First-principles data

RPBE//rev-vdW-DF2 gives the reaction Ir(cod)(Cp)* → Ir(cyclo[CCHCHCHCH])(cod)* + H* on Ir(211) precovered with 7.7 CO per nm² (1.82 nm² cell, cod: 1,5-cyclooctadiene) (remark: the saddle has no imaginary mode on a rigid slab; the barrier may be too low, as DFT didn't follow the whole path; any barrier to entering the layer is left out) a transition-state level on the energy profile, with the gas-phase reactant as zero of 1.86 eV.

RPBE//rev-vdW-DF2 predicts that the reaction Rh(CH2CHCHCH2)(Cp)* → Rh(CH2CHCHCH)(Cp)* + H* on Rh(111) precovered with 7.6 CO per nm² (supercell area of 1.57 nm²) (remark: only an estimate, as no saddle converged) has a transition-state level on the energy profile, with the gas-phase reactant as zero of 2.16 eV.

RPBE//rev-vdW-DF2 predicts that the reaction MoH2Cp2* → MoHCp2* + H* on Mo(110) precovered with 10.3 CO per nm² (supercell area of 1.75 nm²) (remark: any barrier to entering the layer is left out) has a transition-state level on the energy profile, with the gas-phase reactant as zero of 2.94 eV.

optB88-vdW//rev-vdW-DF2 gives the reaction Ru(chd)(CO)3* → Ru(cyclo[CH2CHCHCHCHCH])(CO)3* + H* on Ru(10-15) precovered with 5.9 O per nm² (1.69 nm² cell, chd: 1,3-cyclohexadiene) (remark: the same calculation in rev-vdW-DF2 missed its lab check on clean surfaces' barriers; the layer rearranges into a higher form than its reference, and a lower one may exist; the search may have missed a lower arrangement of the layer) a transition-state level on the energy profile, with the gas-phase reactant as zero of -1.20 eV.